DFT results

We ran HSE06 (relaxed in HSE06) on the V_O+H complex in a-InZnO with In:Zn = 1:1 (site mean) (remark: a learned potential made the glass; not checked against measurements; in r2SCAN it would probably ionise first at some sites) and found that its lowest single-hop barrier (charge +1, from H on metal to a hydroxyl) is 1.23 eV.

When interstitial H in a-InGaZnO4 at a reduced density of 5.24 g/cm³ (mean over 4 sites with 2 In around the hydroxyl's O) is calculated with HSE06 (remark: a learned potential made the glass; not checked against measurements), the lowest single-hop barrier (charge +1, the proton moves to another O) is 0.57 eV.